Na2Mo2O7 (space group Cmce)
functional: DFT-r2SCAN
mean sound velocity (Debye average): 2.91 km s⁻¹
maximum sound velocity over all directions: 6.77 km s⁻¹
speed of the slowest acoustic mode in its slowest direction: 2.11 km s⁻¹
polycrystalline acoustic impedance: 17.9 MRayl
amorphous limit of the lattice thermal conductivity at 300 K from the Cahill model: 0.87 W m⁻¹ K⁻¹

VCo(110) surface (space group #221)
functional: DFT-r2SCAN
surface formation energy: 2.81 J/m2